DFT results

Fe5Co3 (I4/mmm), (100) slab, slab thickness = 5.9 Å by WC -> net magnetic moment 2.37 μB/atom